- hexagonal Er6Pd2Si [P-62m], (0001) surface: r2SCAN+rVV10 surface energy σ 1.18 J/m^2
- w-BN, (21-30) surface: r2SCAN+rVV10 surface energy σ 2.68 J/m^2